Calculated properties

amorphous In-Ga oxide (In:Ga = 2:1), Ga atom (bonded to 5 O; 3.02 Å from the defect) at an O vacancy holding two H (charge 0; as two H on metals; the missing O was bonded to 1 In and 2 Ga; nearest metals Ga at 1.9 Å, Ga at 2.0 Å, In at 2.5 Å, In at 3.1 Å and In at 3.3 Å) by LAK on r2SCAN geometries (remark: such values missed their lab check; a learned potential made the glass; the sign means little, as η is near 1) → ⁷¹Ga quadrupole coupling constant (C_Q) 14.5 MHz